{"formula": "Mg3SbI3", "sg": "Pm-3m", "xc": "r2SCAN+rVV10", "volumetric mass density [g cm⁻³]": 4.56, "E_hull (compound itself excluded from the hull) [meV atom⁻¹]": 119, "E_coh [eV/atom]": 2.64}
{"formula": "HgCd3Se4", "sg": "C2/m", "xc": "DD-r2SCANH with spin-orbit coupling", "DD-r2SCANH minimum direct gap minus fundamental gap [eV]": 0.18}